| Compound | Symmetry | Theory | Density of states within about 0.4 eV of the Fermi level [states/eV per atom] |
|---|---|---|---|
| SnNbZr | I4/mmm | optB88-vdW | 0.596 |